crystal; space group; system; functional; remark; CBM depth below vacuum [eV]
orthorhombic CuRhSiS₄(101) surface; Imma; Cu termination above 3 S, from the bulk band edges; r2SCAN; -; 5.14
orthorhombic SrPbO₃(010) surface; Pnma; SrO termination above O, from the bulk band edges; r2SCAN; -; 3.57
Ba2Zn3As2O2; I4/mmm; (101) surface, ending in As over Zn, from the bulk band edges; HSE06; -; 2.96
BaPr2ZnO5; I4/mcm; (101) surface, ending in half a plane of O over Pr, from the bulk band edges; r2SCAN; 4f levels left out; 1.97
Zn5TeSe4; R3m; (01-120) surface, ending in Zn5TeSe4 over Zn5TeSe4, from the bulk band edges; HSE06; -; 3.95
MgRhF6; R-3; (0001) surface, ending in 3 F over Rh, from the bulk band edges; HSE06; -; 8.18
monoclinic CuAuSeS₃(102̄) surface; P2₁/m; half a plane of Se₂S₄ termination above S, from the bulk band edges; HSE06; -; 5.08
tetragonal cesium cobalt chloride Cs₃CoCl₅(110) surface; I4/mcm; Cs₂Cl₂ termination above Cs, from the bulk band edges; r2SCAN+U+rVV10; -; 2.71